DFT results

Calculations on the (1 0 0) face of tungsten tantalum arsenide (WTaAs3) (C2/m) (16.6 Å slab) with HSE06 yield a density of states N(E) averaged over approximately E_F ± 0.2 eV of 0.350 states/eV per atom. Calculations on the (11-20) face of SrMg2Pt intermetallic (R3m) (13.8 Å slab) with vdW-DF3-opt1 (remark: doubtful) yield a density of states N(E) averaged over approximately E_F ± 0.2 eV of 0.544 states/eV per atom. Calculations on a (11-20)-oriented film of Ni2Ga2Al intermetallic (about 8 Å thick, orientation given in the ordered crystal's axes, with indium in place of the outermost aluminum) with HISS yield a density of states N(E) averaged over approximately E_F ± 0.2 eV of 0.310 states/eV per atom. Calculations on the (10-11) surface of CoNi (P-3m1) (8.2 Å film) with r²SCAN yield a density of states N(E) averaged over approximately E_F ± 0.2 eV of 1.004 states/eV per atom, a spin polarization ratio near the Fermi energy of -73.14 % and a highest spin moment of any atom of 2.068 μ_B. With LDA, we obtain for the (1 0 1) face of TaV2Fe3 intermetallic (P4/mmm) (10.7 Å slab) a density of states N(E) averaged over approximately E_F ± 0.2 eV of 0.732 states/eV per atom. Calculations on the (100) surface of Ti2Bi (I4/mmm) (4.1 Å film) with BEEF-vdW yield a density of states N(E) averaged over approximately E_F ± 0.2 eV of 1.999 states/eV per atom. Calculations on the (10-10) face of lithium iridium silicide (Li2IrSi3) (P63/mmc) (8.6 Å slab) with HSE06 yield a density of states N(E) averaged over approximately E_F ± 0.2 eV of 0.177 states/eV per atom. Calculations on Co2NiAl3 intermetallic (P3m1) with PBEsol+SOC yield a density of states N(E) averaged over approximately E_F ± 0.2 eV of 0.725 states/eV per atom, a highest spin moment of any atom of 1.248 μ_B and a maximum absolute m_orb over all atomic sites of 0.067 μ_B. With HSE06, we obtain for the (0 0 1) face of B19 MoRh (9.6 Å slab) a density of states N(E) averaged over approximately E_F ± 0.2 eV of 0.799 states/eV per atom. With PBEsol, we obtain for the (101) surface of Mg2TiAu3 (P4/mmm) (6.0 Å film) (remark: doubtful) a density of states N(E) averaged over approximately E_F ± 0.2 eV of 0.597 states/eV per atom and a spin polarization ratio near the Fermi energy of 6.00 %. With LDA, we obtain for the (0 0 1) face of YNiIn2 intermetallic (Cmcm) (14.5 Å slab) a density of states N(E) averaged over approximately E_F ± 0.2 eV of 0.735 states/eV per atom. Calculations on a (001)-oriented film of yttrium aluminum selenide (Y3AlSe2) (roughly 13 angstroms thick, using the ordered phase's crystallographic axes) with r²SCAN yield a density of states N(E) averaged over approximately E_F ± 0.2 eV of 0.190 states/eV per atom. Calculations on the (100) surface of Ti2IrSi2 (P4/mbm) (9.1 Å film) with HISS yield a density of states N(E) averaged over approximately E_F ± 0.2 eV of 0.326 states/eV per atom. With r²SCAN+rVV10, we obtain for the (100) surface of Mn4RhCo3 (I4/mmm) (4.0 Å film) a density of states N(E) averaged over approximately E_F ± 0.2 eV of 0.569 states/eV per atom, a spin polarization ratio near the Fermi energy of -33.66 % and a highest spin moment of any atom of 4.177 μ_B. With HLE17, we obtain for a (101)-oriented film of ScTa2Ga4 intermetallic (about 13 Å thick, orientation given in the ordered crystal's axes, with indium in place of the outermost gallium) a density of states N(E) averaged over approximately E_F ± 0.2 eV of 0.742 states/eV per atom. Calculations on CaNiPN (P4/nmm) with LDA yield a density of states N(E) averaged over approximately E_F ± 0.2 eV of 0.399 states/eV per atom. With mBEEF, we obtain for Mg2Hf2Ti intermetallic (I4/mmm) a density of states N(E) averaged over approximately E_F ± 0.2 eV of 0.672 states/eV per atom. Calculations on an atomically thin sheet of scandium indium selenide (ScIn2Se4) (R-3m) (layer count 1) with rev-vdW-DF2 yield a density of states N(E) averaged over approximately E_F ± 0.2 eV of 0.560 states/eV per atom. With PBEsol, we obtain for a (110)-oriented film of Mg3Ir2Ag intermetallic (about 11 Å thick, orientation given in the ordered crystal's axes, with copper in place of the outermost silver) a density of states N(E) averaged over approximately E_F ± 0.2 eV of 0.472 states/eV per atom. With PBEsol, we obtain for the (0001) face of CrPd3Cu3 intermetallic (P63/m) (11.0 Å slab) (remark: not the ground state) a density of states N(E) averaged over approximately E_F ± 0.2 eV of 0.835 states/eV per atom, a spin polarization ratio near the Fermi energy of 55.21 % and a highest spin moment of any atom of 3.290 μ_B. Calculations on the (1 0 0) face of uranium iridium germanide (UIr2Ge2) (P4/nmm) (8.3 Å slab) with PBEsol (remark: not the ground state) yield a density of states N(E) averaged over approximately E_F ± 0.2 eV of 1.418 states/eV per atom and a spin polarization ratio near the Fermi energy of 69.34 %. Calculations on the (10-10) face of MgAu2Ga intermetallic (P63/mmc) (11.4 Å slab) with r²SCAN yield a density of states N(E) averaged over approximately E_F ± 0.2 eV of 0.332 states/eV per atom. Calculations on ScRh4 intermetallic (I4/m) with r²SCAN yield a density of states N(E) averaged over approximately E_F ± 0.2 eV of 0.970 states/eV per atom. With PBEsol, we obtain for TaPd intermetallic (P4/mmm) a density of states N(E) averaged over approximately E_F ± 0.2 eV of 0.745 states/eV per atom and a ⟨v_F⟩ of 5.417 10⁵ m/s.